Simulation summary

Q: What does DFT (PBEsol) give for monoclinic Sn<sub>2</sub>Ge<sub>3</sub>Si<sub>3</sub> (Cm)?
A: The a-axis lattice constant is 26.83 angstrom, the b-axis length is 4.103 angstrom, the unit cell dimension c is 7.108 angstrom, the crystallographic density D<sub>x</sub> is 4.600 g/cm³, the average nearest-neighbor distance is 2.440 angstrom and the angle between the a and c axes of the conventional cell is 95.49 deg.